When F on O's site in amorphous InGaZnO4 (cooled at 3 K/ps) (at an O site originally bonded to Ga at 1.85 Å, Zn at 1.97 Å, Zn at 2.14 Å, In at 2.21 Å, Fermi level at the conduction band minimum, against ½F2 and ½O2) is calculated with HSE06 (relaxed in HSE06) (remark: a learned potential made the glass; not checked against measurements; one site in one model; includes a lasting rearrangement of the glass), the formation energy at charge -1 is 1.00 eV.

When cyclo[CH2CH2CHCHCH] adsorbed on Ir(111) is calculated with RPBE//rev-vdW-DF2 (remark: the same calculation in rev-vdW-DF2 missed its lab check), the formation energy ΔE_f with respect to gaseous CH₄ and H₂ is 5.45 eV.

We ran HSE on O interstitial in amorphous In-Zn-O (In:Zn = 1:3) (at a site where it rests at charge 0 as a peroxide ion, with O bonded to Zn at 1.94 Å, Zn at 2.08 Å, Zn at 2.15 Å, and O bonded to Zn at 1.99 Å, Zn at 2.14 Å, Zn at 2.29 Å, Fermi level at the conduction band minimum, against ½O2) (remark: a learned potential made the glass; not checked against measurements, and a related check on crystals missed; one site in one model; includes a lasting rearrangement of the glass) and found that its formation energy at charge -2 is -0.23 eV.

When O interstitial in amorphous In-Ga-O (In:Ga = 1:2) (at a site where it rests at charge 0 as a peroxide ion, with O bonded to Ga at 1.82 Å, and O bonded to Ga at 1.81 Å, Ga at 2.22 Å, Fermi level at the conduction band minimum, against ½O2) is calculated with r²SCAN (remark: a learned potential made the glass; not checked against measurements, and a related check on crystals missed; one site in one model), the formation energy at charge 0 is 1.05 eV.

We ran rev-vdW-DF2 on CCHCHC(C)C on the (0001) surface of ruthenium (remark: this method missed its lab check) and found that its formation energy ΔE_f with respect to gaseous CH₄ and H₂ is 6.40 eV.

We ran RPBE//rev-vdW-DF2 on Mo(CH₂CHCH) on the (110) surface of molybdenum (remark: the same calculation in rev-vdW-DF2 missed its lab check) and found that its formation energy referenced to solid Mo and gas-phase CH₄ and H₂ is 3.95 eV.

When Rh(CH₃C(O)CHC(CH₂)O)(C₂H₄)₂ on Rh(211) is calculated with rev-vdW-DF2 (remark: this method missed its lab check), the formation energy (reference phases: Rh(s), CH₄(g), H₂O(g), H₂(g)) is 6.54 eV.

We ran r²SCAN+rVV10//rev-vdW-DF2 on Ta((CH3)3CNH)N adsorbed on N-terminated ε-TaN(10-11) (remark: the same calculation in rev-vdW-DF2 missed its lab check) and found that its formation energy (reference phases: Ta(s), CH₄(g), NH₃(g), H₂(g)) is 0.34 eV.

We ran optB88-vdW//rev-vdW-DF2 on Al(dmap) adsorbed on Al/Ni-terminated NiAl(110) (dmap: 1-dimethylamino-2-propoxide) (remark: the same calculation in rev-vdW-DF2 missed its lab check) and found that its E_f [Al(s)/CH₄(g)/H₂O(g)/NH₃(g)/H₂(g) references] is 1.70 eV.

When an O vacancy near the Si(001)/SiO₂ boundary (model no. 2) (0.2 Å into the amorphous SiO2 from interface 1, at a site bonded to 2 Si, Fermi level at the VBM of Si, against O2 molecules) is calculated with HSE (remark: one site in one model; not converged with the cell's size; not checked against measurements), the formation energy of the defect with charge q = +2 is 7.45 eV.

We ran optB88-vdW//rev-vdW-DF2 on SiHOC(CH₃)(CHC(CH₃)(O)) adsorption on Si-terminated CoSi₂(111) (remark: the same calculation in rev-vdW-DF2 missed its lab check) and found that its formation energy relative to CH₄(g), H₂O(g), SiH₄(g) and H₂(g) is 3.22 eV.

When an interstitial N2 molecule in amorphous In-Ga-Zn oxide (In:Ga:Zn = 3:1:1) (at a site beside a void where it rests at charge 0 as an N2 molecule, with N bonded to In at 2.62 Å, and N bonded to no metal, Fermi level at the conduction band minimum, against N2 gas) is calculated with HSE06 (relaxed in HSE06) (remark: a learned potential made the glass; not checked against measurements; without dispersion; one site in one model), the formation energy at charge 0 is 1.44 eV.